Computed values

- PdPtSe2O6 in P-1, -2% uniaxial strain along [001]: rSCAN average electron effective mass 1.54 m_0
- Hf1 Se3 in #63, -0.5% equibiaxial strain in (010): HSE03 calculated minimum vertical band gap 1.014 eV
- PdHF6 in C2/m: rev-vdW-DF2 (remark: doubtful: the average over energy may be far from the value at the Fermi level itself, and can even change the other way) density of states N(E) averaged over approximately E_F ± 0.2 eV 0.790 states/eV per atom
- LiBa4Nb3O12 in Im-3m: DFT-r2SCAN strong-absorption onset (α = 10 μm⁻¹) 3.295 eV, spectral reflectance at 589 nm 16.61 %, optical constant n at 589 nm 2.376, Im(ñ) at 589 nm 0.000, optical constant n at 193 nm 1.637, Im(ñ) at 193 nm 0.591
- As3 La6 P1 Se2 in #12: DFT-HSE06 calculated bandgap energy 0.00 eV
- S1 Sb1 Sc2 in #59: OFR2 density of states N(E) averaged over approximately E_F ± 0.2 eV 0.491 states/eV per atom
- O3 Sb1 Sc1 in #160: MACE-MPA-0 (machine-learned potential) (remark: without LO-TO splitting) top zone-centre optical mode 614 cm⁻¹
- Co1 Cu1 Rh1 W1 in #216: WC (remark: doubtful) maximum local spin moment 0.552 Bohr magnetons
- Al1 Cd1 Pd2 Sr1 in #119: DFT-HSE06 heat of formation -0.64 eV per atom
- Cd1 Pb2 Se4 Zn1 in #6, pressure: 1 GPa: DFT-r2SCAN calculated minimum vertical band gap 1.995 eV
- Ir1 La1 Pd1 in #74: PET-MAD-S 1.6 (machine-learned potential) lowest zone-center optical phonon frequency (negative if imaginary) 41.69 cm⁻¹
- Cu1 In1 Pd2 in #123: r²SCAN+rVV10 calculated bandgap energy 0.00 eV